First-principles data

We ran r²SCANh on Cd substituting for Zn (site 4 of 4) in HgZn2SeTe2 [Pm] (25% Cd) and found that its theoretical largest gap near E<sub>F</sub> is 0.966 eV and its theoretical ε(lowest unoccupied) − ε(highest occupied) is 0.966 eV.
We ran HSE06 on P<sub>C</sub> in AlC<sub>2</sub>Zr<sub>3</sub> MAX phase [P6<sub>3</sub>/mmc] (1 of 12 replaced) and found that its ΔE<sub>sub</sub> is 0.07 eV.
We ran PET-OMat-S (machine-learned potential) on Ba<sub>2</sub>LuO<sub>6</sub>W [Fm-3m] (remark: without LO-TO splitting) and found that its ω<sub>max</sub>(Γ) is 755 1/cm.
We ran r2SCAN on neutral v<sub>Ge</sub> in Ge<sub>3</sub>NiY<sub>2</sub> [P6/mmm] (24-atom supercell) and found that its average nearest-neighbor outward relaxation at the defect site is -0.159 Å and its largest atomic shift in the host crystal is 0.192 Å.
When neutral P<sub>i</sub> in Ge<sub>3</sub>PS<sub>4</sub>Y<sub>8</sub> [R-3m] (32-site supercell, all Δμ = 0 relative to the elemental phases) is calculated with PBEsol, the ΔE<sub>f</sub> is 0.76 eV.
We ran v2-sregTM on the AgMgPdY(110) surface [F-43m] (12.0 Å thin film) and found that its D(E) averaged from about 0.2 eV below to about 0.2 eV above E<sub>F</sub> is 0.664 states/eV per atom.
When Ga<sub>Pb</sub> (site 3 of 4) in Pb<sub>4</sub>S<sub>5</sub>Sn [R-3m] (6.25% Ga doping) is calculated with PBEsol, the unit cell dimension a is 4.127 Å, the lattice constant c is 50.65 Å, the ⟨d⟩ from the doped site to its 6 NNs is 2.860 Å and the relative change in volume per atom is -1.511 %.
When the (110) surface of Ta8Nb [I4/mmm] (13.9 Å film) is calculated with mBEEF (remark: doubtful: it includes the strain energy of another functional's geometry), the surface energy σ is 2.44 J/m2.
When the AsLa<sub>2</sub>Se(110) surface [P4/mmm] (6.1 Å thin film) is calculated with PBEsol, the surface energy σ is 0.66 J/m2.
We ran WC on the GePt<sub>2</sub>Sr(10-10) surface [P6<sub>3</sub>/mmc] (11.3 Å thin film) and found that its D(E) averaged from about 0.2 eV below to about 0.2 eV above E<sub>F</sub> is 0.486 states/eV per atom.
We ran r2SCAN on Ag<sub>5</sub>NiPt<sub>2</sub> [Cmmm] and found that its calculated density is 12.88 g/cm^3, its mean nearest-neighbour distance is 2.735 Å, its unit cell dimension a is 7.817 Å, its unit-cell parameter b is 8.283 Å, its lattice constant c is 3.935 Å and its Pt–neighbour distance averaged over the 12 closest atoms is 2.830 Å.
When ClHfSe<sub>2</sub>Tl [P2<sub>1</sub>/m] is calculated with HSE06, the theoretical minimum vertical band gap is 1.796 eV.